Simulation summary

1. NaO3Pa [R3c]: r2SCAN+rVV10 bulk elastic modulus 103 GPa
2. AlGeSi2W2 [P4mm]: r2SCAN bulk elastic modulus 207 GPa